Calculated properties

Pb2SnSTe2 (P-3m1), (11-20) surface, 6.6 Å film by LDA → theoretical Eg 0.00 eV
MoCoNi intermetallic (No. 156), (11-20) face, 3.9 Å slab by PBEsol → net spin moment 0.45 Bohr magnetons per atom
YCuO3 (yttrium copper oxide) (No. 62), (100) face, 12.4 Å slab by HSE12 → VBM depth below vacuum 7.09 eV
La2CoCuO6 (lanthanum cobalt copper oxide) (No. 148) by PBEsol → elastic stiffness c13 130.5 GPa, elastic stiffness c33 288.3 GPa, elastic stiffness c44 60.01 GPa, maximum local spin moment 0.850 Bohr magnetons, Poisson's ratio from the Hill-averaged bulk and shear moduli 0.363, longitudinal wave velocity of the polycrystalline aggregate 5.860 km s⁻¹
ZrTaCoNi3 intermetallic (No. 160) by WC (remark: doubtful: the average over energy may be far from the value at the Fermi level itself, and can even change the other way) → N(E) within ~0.4 eV of EF 1.128 states/eV per atom
ordered In0.25Ga0.75Se (No. 221) by GAM → B0 38 GPa
La8PtAu2 (C2/m), (110) surface, 10.0 Å film by BLYP → N(E) within ~0.2 eV of EF 1.403 states/eV per atom
NiSn (P63/mmc) by r2SCAN → lattice parameter a 3.945 Å, lattice parameter c 5.046 Å, density 8.663 g cm⁻³, nearest-neighbor distance averaged over all atoms 2.563 Å, average distance from Ni to its 8 nearest neighbors 2.583 Å [observed: a = 4.08, c = 5.17 Å (NiAs type)]
Sc3Ni4Ge2Si2 (Immm) by LDA → N(E) within ~0.4 eV of EF 0.544 states/eV per atom
SrLa3Au4 intermetallic (No. 123), neutral lanthanum monovacancy (V_{La}) (site 1 of 3), 32-atom supercell, referenced to the pure elements by r²SCAN+SOC (remark: doubtful: it includes the strain energy of another functional's geometry) → formation enthalpy 1.83 eV
ordered ReSe0.5Te1.5 (No. 2) by r²SCAN+rVV10 → conduction-band effective mass 1.19 m_e
RuCo2Cu2Al5 intermetallic (No. 38) by SevenNet-l3i5 (machine-learned potential) → VRH shear modulus G 47.42 GPa, E_VRH 129.8 GPa, maximum phonon frequency at Γ (simulation cell) 354.4 cm-1, Poisson's ratio from the Hill-averaged bulk and shear moduli 0.369, longitudinal wave velocity of the polycrystalline aggregate 6.025 km s⁻¹, aggregate shear-wave velocity VS 2.744 km s⁻¹